{"compound": "bare Ru(0001) slab", "system": "reaction [S]* + HfCl4 → Cl* + [S]HfCl3* at a full inhibitor layer of benzenethiol (bound by PhSH → C6H5* + S* + ½ H2; 1.9 per nm²), 1.57 nm² cell", "method": "r2SCAN+rVV10", "remark": "an unconfirmed saddle", "Bader partial charge on the reacting Ru atom in the transition-state structure [e]": 0.14, "Bader partial charge on the reacting S atom in the transition-state structure [e]": -0.74, "Bader partial charge on the reacting Hf atom in the transition-state structure [e]": 2.21, "Bader partial charge on the reacting Cl atom in the transition-state structure [e]": -0.54}